Simulation summary

Within harmonic transition-state theory on optB88-vdW//rev-vdW-DF2, splitting of chemisorbed AlH₂Br into adsorbed AlHBr and a hydrogen adatom on Al-terminated Al₃Ti(110) (remark: the same calculation in rev-vdW-DF2 missed its lab check on barriers) is found to have a 200 °C forward rate constant, log10(k/s⁻¹) of 9.4, a 300 °C forward rate constant, log10(k/s⁻¹) of 10.1, a 400 °C forward rate constant, log10(k/s⁻¹) of 10.6, a log10 of the site-normalized backward rate constant in s⁻¹ at unit coverages, 300 °C of 10.5 and a base-10 logarithm of the reactive sticking coefficient at 300 °C of 0.0.

the reaction SiN* → N* + Si* on Al/Rh-terminated RhAl(110) was studied in harmonic transition-state theory on RPBE//rev-vdW-DF2 (remark: only an estimate, as no saddle converged), where its 200 °C forward rate constant, log10(k/s⁻¹) equals 0.0, its 300 °C forward rate constant, log10(k/s⁻¹) equals 2.2, its 400 °C forward rate constant, log10(k/s⁻¹) equals 3.8 and its log10 of the site-normalized backward rate constant in s⁻¹ at unit coverages, 300 °C equals 7.6.

Within harmonic transition-state theory on optB88-vdW//rev-vdW-DF2, the Al(CH₃)I₂* fragmentation step giving AlI₂* + CH₃* on an Al₃Sc(111) slab with an Al/Sc mixed termination (remark: the same calculation in rev-vdW-DF2 missed its lab check on barriers) is found to have a 200 °C forward rate constant, log10(k/s⁻¹) of 1.7, a 300 °C forward rate constant, log10(k/s⁻¹) of 3.5, a 400 °C forward rate constant, log10(k/s⁻¹) of 4.7, a log10 of the site-normalized backward rate constant in s⁻¹ at unit coverages, 300 °C of 7.8 and a base-10 logarithm of the reactive sticking coefficient at 300 °C of 0.0.

Within harmonic transition-state theory on rev-vdW-DF2, *CCHO + *O → *CCO + *OH on Ir(211) (remark: this method missed its lab check on barriers) is found to have a log10(kf/s⁻¹) at 200 °C, per site at unit coverages of -2.3, a log10(kf/s⁻¹) at 300 °C, per site at unit coverages of 0.5, a log10(kf/s⁻¹) at 400 °C, per site at unit coverages of 2.5 and a log10 of the site-normalized backward rate constant in s⁻¹ at unit coverages, 300 °C of 0.4.

the reaction SiClOCH(CH3)2* → CH3CH(CH3)O* + SiCl* on Si-terminated C49-TiSi2(021) (axes a < c < b) was studied in harmonic transition-state theory on RPBE//rev-vdW-DF2, where its 200 °C forward rate constant, log10(k/s⁻¹) equals 6.0, its 300 °C forward rate constant, log10(k/s⁻¹) equals 7.1, its 400 °C forward rate constant, log10(k/s⁻¹) equals 7.9 and its log10 of the site-normalized backward rate constant in s⁻¹ at unit coverages, 300 °C equals 3.5.

the reaction Ta(cyclo[CCHCHCHCH])* → Ta* + cyclo[CCHCHCHCH]* on N-terminated ε-TaN(10-11) was studied in harmonic transition-state theory on rev-vdW-DF2 (remark: this method missed its lab check on barriers; a much lower path may exist), where its 200 °C forward rate constant, log10(k/s⁻¹) equals -12.8, its 300 °C forward rate constant, log10(k/s⁻¹) equals -8.2, its 400 °C forward rate constant, log10(k/s⁻¹) equals -4.9 and its log10 of the site-normalized backward rate constant in s⁻¹ at unit coverages, 300 °C equals 0.7.

Within harmonic transition-state theory on optB88-vdW//rev-vdW-DF2, the surface reaction SiCl₃I* → SiCl₃* + I* on the Si-terminated PtSi(011) surface (axes b < a < c) (remark: the same calculation in rev-vdW-DF2 missed its lab check on barriers) is found to have a 200 °C forward rate constant, log10(k/s⁻¹) of 7.8, a 300 °C forward rate constant, log10(k/s⁻¹) of 8.6, a 400 °C forward rate constant, log10(k/s⁻¹) of 9.2, a log10 of the site-normalized backward rate constant in s⁻¹ at unit coverages, 300 °C of -5.2 and a base-10 logarithm of the reactive sticking coefficient at 300 °C of -3.2.

splitting of chemisorbed CH₃C(O)CHC(CH₂)O into adsorbed CH₃C(O)CHCCH₂ and an oxygen adatom on Si-terminated NiSi₂(111) was studied in harmonic transition-state theory on RPBE//rev-vdW-DF2 (remark: the surface itself rearranges), where its 200 °C forward rate constant, log10(k/s⁻¹) equals 6.4, its 300 °C forward rate constant, log10(k/s⁻¹) equals 7.4, its 400 °C forward rate constant, log10(k/s⁻¹) equals 8.2 and its log10 of the site-normalized backward rate constant in s⁻¹ at unit coverages, 300 °C equals 8.0.

Within harmonic transition-state theory on RPBE//rev-vdW-DF2, the elementary step CH₂C* + * → CHC* + H* on Rh(211) is found to have a 200 °C forward rate constant, log10(k/s⁻¹) of 10.4, a 300 °C forward rate constant, log10(k/s⁻¹) of 10.8, a 400 °C forward rate constant, log10(k/s⁻¹) of 11.1 and a log10 of the site-normalized backward rate constant in s⁻¹ at unit coverages, 300 °C of 6.1.

Within harmonic transition-state theory on optB88-vdW//rev-vdW-DF2, the reaction Al(iPr-amd)(C2H5)2* → Al(C2H5)2* + iPr-amd* on Al/Ni-terminated NiAl(110) (iPr-amd: N,N'-diisopropylacetamidinate) (remark: the same calculation in rev-vdW-DF2 missed its lab check on barriers; a much lower path may exist; DFT didn't follow the whole path) is found to have a 200 °C forward rate constant, log10(k/s⁻¹) of -2.8, a 300 °C forward rate constant, log10(k/s⁻¹) of -0.6, a 400 °C forward rate constant, log10(k/s⁻¹) of 1.0, a log10 of the site-normalized backward rate constant in s⁻¹ at unit coverages, 300 °C of -1.6 and a base-10 logarithm of the reactive sticking coefficient at 300 °C of -9.7.

the CHOH* → CH* + OH* step on the Ni/Si-terminated NiSi(010) slab (bulk axes ordered b < a < c) was studied in harmonic transition-state theory on r2SCAN+rVV10//rev-vdW-DF2 (remark: the same calculation in rev-vdW-DF2 missed its lab check on barriers), where its 200 °C forward rate constant, log10(k/s⁻¹) equals 10.5, its 300 °C forward rate constant, log10(k/s⁻¹) equals 11.0, its 400 °C forward rate constant, log10(k/s⁻¹) equals 11.3 and its log10 of the site-normalized backward rate constant in s⁻¹ at unit coverages, 300 °C equals -3.8.

Within harmonic transition-state theory on r2SCAN+rVV10//rev-vdW-DF2, Nb–H bond cleavage in adsorbed NbH, leaving Nb* and H*, on NbSi₂(10-12) with Si termination (remark: the same calculation in rev-vdW-DF2 missed its lab check on barriers; the surface itself rearranges) is found to have a 200 °C forward rate constant, log10(k/s⁻¹) of 9.0, a 300 °C forward rate constant, log10(k/s⁻¹) of 9.8, a 400 °C forward rate constant, log10(k/s⁻¹) of 10.3 and a log10 of the site-normalized backward rate constant in s⁻¹ at unit coverages, 300 °C of 6.6.

Within harmonic transition-state theory on rev-vdW-DF2, the loss of one H atom from adsorbed CH₃CH to the Al/Co-terminated CoAl(110) surface, leaving CH₃C* and H* (remark: this method missed its lab check on barriers) is found to have a 200 °C forward rate constant, log10(k/s⁻¹) of 13.0, a 300 °C forward rate constant, log10(k/s⁻¹) of 13.0, a 400 °C forward rate constant, log10(k/s⁻¹) of 13.0 and a log10 of the site-normalized backward rate constant in s⁻¹ at unit coverages, 300 °C of 5.3.

the elementary step *AlH₃F + *RuOF₃ → *RuHOF₃ + *AlH₂F on the Ru(0001) surface was studied in harmonic transition-state theory on RPBE//rev-vdW-DF2 (remark: the path may rise further; only an estimate, as no saddle converged), where its log10(kf/s⁻¹) at 200 °C, per site at unit coverages equals 0.2, its log10(kf/s⁻¹) at 300 °C, per site at unit coverages equals 2.4, its log10(kf/s⁻¹) at 400 °C, per site at unit coverages equals 3.9 and its log10 of the site-normalized backward rate constant in s⁻¹ at unit coverages, 300 °C equals 7.2.

the reaction MoO2Br2* + B* → MoO2Br* + BBr* on Mo(111) was studied in harmonic transition-state theory on r2SCAN+rVV10//rev-vdW-DF2 (remark: the same calculation in rev-vdW-DF2 missed its lab check on barriers; only an estimate, as no saddle converged; a reactant or product has no intact minimum), where its log10(kf/s⁻¹) at 200 °C, per site at unit coverages equals 1.0, its log10(kf/s⁻¹) at 300 °C, per site at unit coverages equals 3.0 and its log10(kf/s⁻¹) at 400 °C, per site at unit coverages equals 4.4.

Al–ligand bond scission on Al-terminated Al₃Ta(110) (Al(N(CH₃)₂)(C₂H₅)₂* → Al(C₂H₅)₂* + N(CH₃)₂*) was studied in harmonic transition-state theory on r2SCAN+rVV10//rev-vdW-DF2 (remark: the same calculation in rev-vdW-DF2 missed its lab check on barriers), where its 200 °C forward rate constant, log10(k/s⁻¹) equals 4.2, its 300 °C forward rate constant, log10(k/s⁻¹) equals 5.8, its 400 °C forward rate constant, log10(k/s⁻¹) equals 6.9, its log10 of the site-normalized backward rate constant in s⁻¹ at unit coverages, 300 °C equals 8.3 and its base-10 logarithm of the reactive sticking coefficient at 300 °C equals 0.0.

Within harmonic transition-state theory on optB88-vdW//rev-vdW-DF2, the reaction Ni(cyclo[CCHCHCHCH])(CH2CHCH2)* → Ni(CH2CHCH2)* + cyclo[CCHCHCHCH]* on Ni-terminated δ-Ni2Si(100) (axes b < a < c) (remark: the same calculation in rev-vdW-DF2 missed its lab check on barriers) is found to have a 200 °C forward rate constant, log10(k/s⁻¹) of 7.3, a 300 °C forward rate constant, log10(k/s⁻¹) of 8.3, a 400 °C forward rate constant, log10(k/s⁻¹) of 9.0 and a log10 of the site-normalized backward rate constant in s⁻¹ at unit coverages, 300 °C of 12.6.

Within harmonic transition-state theory on r2SCAN+rVV10//rev-vdW-DF2, the reaction CoCp(CO)2* → Co(cyclo[CCHCHCHCH])(CO)2* + H* on Co/Si-terminated CoSi(100) (remark: the same calculation in rev-vdW-DF2 missed its lab check on barriers; the slab's lower magnetic state isn't used) is found to have a 200 °C forward rate constant, log10(k/s⁻¹) of 13.0, a 300 °C forward rate constant, log10(k/s⁻¹) of 13.1, a 400 °C forward rate constant, log10(k/s⁻¹) of 13.0 and a base-10 logarithm of the reactive sticking coefficient at 300 °C of 0.0.

Rh(CH₂CHCH₂)(CO)₂* dissociation to Rh(CH₂CCH₂)(CO)₂* + H* on Si-terminated RhSi(011), a MnP-type structure indexed with b < a < c was studied in harmonic transition-state theory on rev-vdW-DF2 (remark: this method missed its lab check on barriers; the barrier may be too low, as DFT didn't follow the whole path), where its 200 °C forward rate constant, log10(k/s⁻¹) equals -3.9, its 300 °C forward rate constant, log10(k/s⁻¹) equals -0.8, its 400 °C forward rate constant, log10(k/s⁻¹) equals 1.4, its log10 of the site-normalized backward rate constant in s⁻¹ at unit coverages, 300 °C equals -2.8 and its base-10 logarithm of the reactive sticking coefficient at 300 °C equals 0.0.

Within harmonic transition-state theory on optB88-vdW//rev-vdW-DF2, the conversion of adsorbed AlH(CH₃)₂ and adsorbed IrCl(CO)₃ into adsorbed AlH(CH₃)₂Cl and adsorbed Ir(CO)₃ on Al/Ir-terminated IrAl(110) (remark: the same calculation in rev-vdW-DF2 missed its lab check on barriers; a bond is so stretched that an adsorbate may be little more than its pieces; the barrier may be far too high, as the path may not begin at the reactant's lowest pose; only an estimate, as no saddle converged) is found to have a log10(kf/s⁻¹) at 200 °C, per site at unit coverages of 3.5, a log10(kf/s⁻¹) at 300 °C, per site at unit coverages of 5.0, a log10(kf/s⁻¹) at 400 °C, per site at unit coverages of 6.1 and a log10 of the site-normalized backward rate constant in s⁻¹ at unit coverages, 300 °C of -0.9.

Within harmonic transition-state theory on r2SCAN+rVV10//rev-vdW-DF2, the reaction MoCp2* + H* → Mo(Cp)* + CpH* on Si-terminated Mo3Si(110) (remark: the same calculation in rev-vdW-DF2 missed its lab check on barriers; the saddle is only one stage's, and another may be higher; DFT didn't follow the whole path) is found to have a log10(kf/s⁻¹) at 200 °C, per site at unit coverages of 5.2, a log10(kf/s⁻¹) at 300 °C, per site at unit coverages of 6.7, a log10(kf/s⁻¹) at 400 °C, per site at unit coverages of 7.8 and a log10 of the site-normalized backward rate constant in s⁻¹ at unit coverages, 300 °C of -5.2.

Within harmonic transition-state theory on optB88-vdW//rev-vdW-DF2, the dissociation of adsorbed SiH₃CH₃ into adsorbed CH₃ and SiH₃ on the Si-terminated (112) surface of tetragonal MoSi₂ (remark: the same calculation in rev-vdW-DF2 missed its lab check on barriers; the surface itself rearranges) is found to have a 200 °C forward rate constant, log10(k/s⁻¹) of -2.9, a 300 °C forward rate constant, log10(k/s⁻¹) of -0.5, a 400 °C forward rate constant, log10(k/s⁻¹) of 1.2, a log10 of the site-normalized backward rate constant in s⁻¹ at unit coverages, 300 °C of -9.3 and a base-10 logarithm of the reactive sticking coefficient at 300 °C of -12.1.

Within harmonic transition-state theory on optB88-vdW//rev-vdW-DF2, the reaction C2* → 2 C* on Pt(111) (remark: the same calculation in rev-vdW-DF2 missed its lab check on barriers; no saddle, as the path falls straight to the products) is found to have a 200 °C forward rate constant, log10(k/s⁻¹) of 10.6, a 300 °C forward rate constant, log10(k/s⁻¹) of 10.9, a 400 °C forward rate constant, log10(k/s⁻¹) of 11.2 and a log10 of the site-normalized backward rate constant in s⁻¹ at unit coverages, 300 °C of 0.9.

Within harmonic transition-state theory on optB88-vdW//rev-vdW-DF2, the elementary step SiF₃* + * → SiF₂* + F* on W(110) (remark: the same calculation in rev-vdW-DF2 missed its lab check on barriers) is found to have a 200 °C forward rate constant, log10(k/s⁻¹) of 6.4, a 300 °C forward rate constant, log10(k/s⁻¹) of 7.5, a 400 °C forward rate constant, log10(k/s⁻¹) of 8.3 and a log10 of the site-normalized backward rate constant in s⁻¹ at unit coverages, 300 °C of 9.7.

Within harmonic transition-state theory on RPBE//rev-vdW-DF2, *HCOOH + *Cl → *HCOO + *HCl on Co(0001) is found to have a log10(kf/s⁻¹) at 200 °C, per site at unit coverages of 5.0, a log10(kf/s⁻¹) at 300 °C, per site at unit coverages of 6.7, a log10(kf/s⁻¹) at 400 °C, per site at unit coverages of 8.0 and a log10 of the site-normalized backward rate constant in s⁻¹ at unit coverages, 300 °C of 13.1.

Within harmonic transition-state theory on r2SCAN+rVV10//rev-vdW-DF2, detachment of C₂H₅ from surface-bound Cu(C₂H₅), with both C₂H₅ and Cu staying adsorbed, on Cu(111) (remark: the same calculation in rev-vdW-DF2 missed its lab check on barriers) is found to have a 200 °C forward rate constant, log10(k/s⁻¹) of 6.8, a 300 °C forward rate constant, log10(k/s⁻¹) of 7.7, a 400 °C forward rate constant, log10(k/s⁻¹) of 8.3 and a log10 of the site-normalized backward rate constant in s⁻¹ at unit coverages, 300 °C of 10.4.

the elementary step *SiIN(C(CH₃)(NCH₃))(CH₃) → *SiN(C(CH₃)(NCH₃))(CH₃) + *I over CoSi₂(111) (Si-terminated) was studied in harmonic transition-state theory on rev-vdW-DF2 (remark: this method missed its lab check on barriers), where its 200 °C forward rate constant, log10(k/s⁻¹) equals 5.6, its 300 °C forward rate constant, log10(k/s⁻¹) equals 6.9, its 400 °C forward rate constant, log10(k/s⁻¹) equals 7.8 and its log10 of the site-normalized backward rate constant in s⁻¹ at unit coverages, 300 °C equals 3.0.

HCHO(a) → HCO(a) + H(a) on the Si-terminated (112) face of the tetragonal polymorph of WSi₂ was studied in harmonic transition-state theory on rev-vdW-DF2 (remark: this method missed its lab check on barriers), where its 200 °C forward rate constant, log10(k/s⁻¹) equals 2.5, its 300 °C forward rate constant, log10(k/s⁻¹) equals 4.3, its 400 °C forward rate constant, log10(k/s⁻¹) equals 5.6, its log10 of the site-normalized backward rate constant in s⁻¹ at unit coverages, 300 °C equals 5.1 and its base-10 logarithm of the reactive sticking coefficient at 300 °C equals 0.0.

Within harmonic transition-state theory on RPBE//rev-vdW-DF2, the reaction AlH2(iPr-amd)* → AlH(iPr-amd)* + H* on Al-terminated θ-CuAl2(001) (iPr-amd: N,N'-diisopropylacetamidinate) (remark: the reactant is unbound in this method, so this means little) is found to have a 200 °C forward rate constant, log10(k/s⁻¹) of 12.7, a 300 °C forward rate constant, log10(k/s⁻¹) of 13.0 and a 400 °C forward rate constant, log10(k/s⁻¹) of 13.1.

Within harmonic transition-state theory on rev-vdW-DF2, the reaction of adsorbed Al(CH₃)₃Br with adsorbed TiBr₃ to give adsorbed Al(CH₃)₂Br and adsorbed Ti(CH₃)Br₃ on Al-terminated γ-TiAl(110) (remark: this method missed its lab check on barriers; the barrier may be too low, as DFT didn't follow the whole path; only an estimate, as no saddle converged) is found to have a log10(kf/s⁻¹) at 200 °C, per site at unit coverages of 10.8, a log10(kf/s⁻¹) at 300 °C, per site at unit coverages of 10.9, a log10(kf/s⁻¹) at 400 °C, per site at unit coverages of 11.0 and a log10 of the site-normalized backward rate constant in s⁻¹ at unit coverages, 300 °C of 5.7.

Within harmonic transition-state theory on r2SCAN+rVV10//rev-vdW-DF2, the surface reaction MoO₂(NH₂)Br(ads) + H(ads) → MoO₂(NH₂)(ads) + HBr(ads) on Mo/N-terminated β-Mo₂N(001) (remark: the same calculation in rev-vdW-DF2 missed its lab check on barriers; the program warned about an electronic state; probably too high; no saddle, and the path may rise further) is found to have a log10(kf/s⁻¹) at 200 °C, per site at unit coverages of -14.4, a log10(kf/s⁻¹) at 300 °C, per site at unit coverages of -9.3 and a log10(kf/s⁻¹) at 400 °C, per site at unit coverages of -5.7.

Within harmonic transition-state theory on optB88-vdW//rev-vdW-DF2, the reaction CH* → C* + H* on Si-terminated HfSi(210) (axes b < c < a) (remark: the same calculation in rev-vdW-DF2 missed its lab check on barriers) is found to have a 200 °C forward rate constant, log10(k/s⁻¹) of -4.2, a 300 °C forward rate constant, log10(k/s⁻¹) of -1.2 and a 400 °C forward rate constant, log10(k/s⁻¹) of 0.9.